compound; space group; case; theory; remark; vertical emission energy if radiative (electron capture at charge +1) [eV]; vertical photoionization energy (electron release from charge 0) [eV]
HfZrO4; Pc; Sc on Hf's site next to a vacancy of O, on the O site with 2 Hf + 1 Zr neighbours at a mean 2.11 Å, net spin 0 μB at charge +1 and 1 μB at charge 0; HISS; such values missed their lab check; 0.59; 2.99